r²SCAN gives IrCr<sub>2</sub>AsO<sub>8</sub> (space group Cmmm) (remark: doubtful) a N(E) within ~0.4 eV of E<sub>F</sub> of 0.207 states/eV per atom, a spin polarization ratio near the Fermi energy of 87.55 % and a highest spin moment of any atom of 2.619 Bohr magnetons.

rSCAN predicts that SrRu<sub>2</sub>GeAs (space group Cm) has a N(E) within ~0.4 eV of E<sub>F</sub> of 0.452 states/eV per atom.

LDA (VWN) gives RuCo3Si8 (space group Cmmm) a N(E) within ~0.4 eV of E<sub>F</sub> of 0.413 states/eV per atom.

r²SCAN gives Sb<sub>3</sub>Te<sub>4</sub> (space group P6<sub>3</sub>/m) a N(E) within ~0.4 eV of E<sub>F</sub> of 0.506 states/eV per atom.

BEEF-vdW predicts that CrPt (space group Pmma) ((001) biaxial strain, ε = -1%) has a N(E) within ~0.4 eV of E<sub>F</sub> of 1.067 states/eV per atom and a highest spin moment of any atom of 2.345 Bohr magnetons. As measured, unstrained CrPt (CuAu (L1_0) type, P4/mmm) has an ordered moment of 2.24 μB (for Cr, 298 K, neutron diffraction).

r2SCAN+D3(BJ) predicts that Mo<sub>3</sub>VS<sub>2</sub>Se<sub>6</sub> (space group Pm) ((001) biaxial strain, ε = +1.2%) has a N(E) within ~0.4 eV of E<sub>F</sub> of 0.299 states/eV per atom, a strain energy E<sub>s</sub> of 3.518 meV/atom and a mean biaxial stress (tension positive) of 2.589 GPa.

GGA-PBEsol predicts that Ti<sub>3</sub>RuCoCu (space group P4mm) has a N(E) within ~0.4 eV of E<sub>F</sub> of 0.928 states/eV per atom.

vdW-DF-cx gives Ti<sub>8</sub>CdCu<sub>3</sub> (space group C2/m) a N(E) within ~0.4 eV of E<sub>F</sub> of 0.893 states/eV per atom.

rVV10 predicts that ZrSnPt<sub>3</sub>Se<sub>10</sub> (space group P3m1) ((0001) biaxial strain, ε = +1.6%) has a N(E) within ~0.4 eV of E<sub>F</sub> of 0.249 states/eV per atom, a strain energy E<sub>s</sub> of 5.150 meV/atom and a mean biaxial stress (tension positive) of 2.145 GPa.

N12 predicts that AgCuHgGeTe<sub>4</sub> (space group C2) (ordered, space group C2) has a N(E) within ~0.4 eV of E<sub>F</sub> of 0.382 states/eV per atom.

LDA predicts that WTiO<sub>4</sub> (space group I4<sub>1</sub>md) (remark: doubtful: the average over energy may be far from the value at the Fermi level itself, and can even change the other way) has a N(E) within ~0.4 eV of E<sub>F</sub> of 0.529 states/eV per atom.

r²SCAN predicts that ordered Sn<sub>1.5</sub>Si<sub>2.5</sub>GeC<sub>3</sub> (space group P3m1) ((0001) biaxial strain, ε = -0.8%) has a N(E) within ~0.4 eV of E<sub>F</sub> of 0.134 states/eV per atom.

r²SCAN gives SrLa<sub>3</sub>Mg<sub>4</sub> (space group I4/mmm) a N(E) within ~0.4 eV of E<sub>F</sub> of 1.004 states/eV per atom and an energy relative to the ordered P4/mmm structure of -2.545 meV/atom.

GGA-PBEsol gives BaCaY2O8 (space group Cm) a N(E) within ~0.4 eV of E<sub>F</sub> of 0.799 states/eV per atom.

LDA predicts that Cu<sub>2</sub>In (space group Pnma) has a N(E) within ~0.4 eV of E<sub>F</sub> of 0.264 states/eV per atom.

LDA predicts that Mg<sub>2</sub>CaBN<sub>3</sub> (space group P6<sub>3</sub>/mmc) has a N(E) within ~0.4 eV of E<sub>F</sub> of 0.206 states/eV per atom.